crystal, space group, case, method, remark, IP [eV], lab value
gallium phosphide GaP, P42/mnm, "(100)-oriented surface, 13.3 Å thin film", LDA, -, 5.58, "GaP (F-43m): ionisation energy 5.65 eV ((100) face, cleaned and annealed surface, UV photoemission)"
mercury zinc oxide HgZn2O3, Fdd2, "(010)-oriented surface, 5.1 Å thin film", optB88-vdW, -, 5.37, -
mercury bromide HgBr2, P-3m1, "two-dimensional structure, thickness of 2 layers", mBEEF, -, 7.53, -
calcium magnesium sulfide CaMgS2, Cmcm, "(001)-oriented surface, 13.7 Å thin film", rSCAN, -, 5.41, -
W2S2SeTe, Cm, "two-dimensional structure, thickness 1 layer", r²SCAN+D3(BJ), doubtful, 5.62, -
GeO2, Pnma, "(100) surface, 4.8 Å film", PBEsol, -, 7.37, -
In3NP2, Cmc21, "(110) surface, 11.5 Å film", N12, -, 5.01, -
cadmium sulfide CdS, P42/mnm, "(100)-oriented surface, 10.6 Å thin film", PBEsol, -, 5.96, CdS (P63mc): ionisation energy 7.21 eV
CuAgGeSe3, Cc, "(010)-oriented surface, 18.1 Å thin film", r²SCAN+D3(BJ), -, 5.16, -
scandium copper selenide ScCuSe2, P3m1, "(11-20)-oriented surface, 3.9 Å thin film", HSE06, -, 5.91, -
LaTaN2O, Pbcm, "(010) surface, 11.2 Å film", vdW-DF, -, 5.05, -
AlGaNAs, P2221, "(110)-oriented surface, 3.6 Å thin film", PBEsol, -, 5.57, -
In5NP3As, R3m, "(11-20) surface, 4.1 Å film", r2SCAN, -, 5.61, -
ordered Mg0.5Cd0.5O, Pmmn, "(010)-oriented surface, 4.5 Å thin film", HSE06, -, 5.71, -
Cd2MgSTe2, P3m1, "(11-20)-oriented surface, 4.4 Å thin film", SG4, -, 5.71, -
aluminum tin oxide AlSnO3, P-31m, "(10-11)-oriented surface, 10.8 Å thin film", mBEEF, -, 7.06, -
strontium magnesium zinc fluoride SrMgZn2F8, Cmmm, "(100)-oriented surface, 10.1 Å thin film", HISS, -, 10.65, -
CuAsO2, P-1, "two-dimensional structure, thickness of 2 layers", MS1, -, 4.47, -
Cd5S2Se3, I-4m2, "(100) surface, 4.2 Å film", r2SCAN, -, 5.98, -
zirconium tantalum nitride ZrTaN3, Pnma, "(100)-oriented surface, 11.4 Å thin film", r²SCAN+D3(BJ)-ATM, -, 5.69, -
Al2InB2As5, R3m, "(11-20)-oriented surface, 5.7 Å thin film", r²SCAN+D3(BJ), -, 4.63, -
barium zinc oxide BaZnO2, Pna21, "(100)-oriented surface, 15.8 Å thin film", LDA, -, 3.18, -
Hg3CdSe2Te2, R3m, "(11-20)-oriented surface, 11.2 Å thin film", BEEF-vdW, -, 5.36, -
In2GaAlSe6, C2/c, "(010) surface, 8.2 Å film", r²SCAN+rVV10, -, 5.95, -
ordered HgSe0.6Te0.4, Imm2, "(100)-oriented surface, 8.9 Å thin film", r2SCAN, "doubtful: the cells may differ in a second way, such as a distortion that only some of them made, so their differences needn't come from the stated change", 5.36, -
HgCd2S2Te, Imm2, "(010)-oriented surface, 12.9 Å thin film", optB86b-vdW, -, 5.20, -
K2RbH2F, I4/mmm, "(100)-oriented surface, 7.9 Å thin film", HLE17, -, 4.43, -
MgCdTe2, R3m, "(11-20) surface, 4.6 Å film", LDA, -, 5.83, -
magnesium iodide MgI2, R-3m, "two-dimensional structure, thickness of 3 layers", HISS, -, 7.41, -
ordered AlP0.5Sb0.5, I-42d, "(110)-oriented surface, 10.3 Å thin film", PBEsol, -, 5.27, -
LaZnPO, P4/nmm, "(100) surface, 6.0 Å film", BEEF-vdW, -, 4.03, -
GeAs2, Pbam, "two-dimensional structure, thickness of 2 layers", r²SCAN+D3(BJ), -, 5.12, -